r²SCAN gives NbVGaC (P6_3mc) a Ga 4p electron count per atom (filled states) of 2.2, an occupied Ga 4p band center relative to the Fermi level of -3.17 eV, a C 2p electron count per atom (filled states) of 3.2 and an occupied C 2p band center relative to the Fermi level of -4.64 eV.
r²SCAN predicts that fct iron platinum has a Fe 3d electron count per atom (filled states) of 6.5, an occupied Fe 3d band center relative to the Fermi level of -3.30 eV, a Pt 5d electron count per atom (filled states) of 9.0 and an occupied Pt 5d band center relative to the Fermi level of -3.79 eV.
r2SCAN+U predicts that cerium(III) oxyfluoride (CeOF) (P4/nmm) has a F 2p electron count per atom (filled states) of 5.5 and a DOS-weighted average of E − E_VBM over occupied F 2p states of -6.66 eV.
r2SCAN+U gives TlUCl4 (C2/c) a Cl 3p electron count per atom (filled states) of 5.4 and a DOS-weighted average of E − E_VBM over occupied Cl 3p states of -3.65 eV.
r²SCAN gives TiFeAs (P4/nmm) an As 4p electron count per atom (filled states) of 4.0 and an occupied As 4p band center relative to the Fermi level of -4.81 eV.
r2SCAN+U predicts that BaVWO6 (C2) has a Ba 5p electron count per atom (filled states) of 5.9, a DOS-weighted average of E − E_VBM over occupied Ba 5p states of -11.49 eV, a V 3d electron count per atom (filled states) of 2.9, a DOS-weighted average of E − E_VBM over occupied V 3d states of -3.54 eV, a W 5d electron count per atom (filled states) of 2.9 and a DOS-weighted average of E − E_VBM over occupied W 5d states of -5.59 eV.
r²SCAN predicts that ErPd2Si (Pnma) has an Er 5d electron count per atom (filled states) of 2.0, an occupied Er 5d band center relative to the Fermi level of -2.99 eV, a Pd 4d electron count per atom (filled states) of 9.3, an occupied Pd 4d band center relative to the Fermi level of -3.81 eV, a Si 3p electron count per atom (filled states) of 3.0 and an occupied Si 3p band center relative to the Fermi level of -3.70 eV.
r2SCAN+rVV10 gives AgSc5Te8 (F-43m) a Te 5p electron count per atom (filled states) of 4.7 and a DOS-weighted average of E − E_VBM over occupied Te 5p states of -2.15 eV.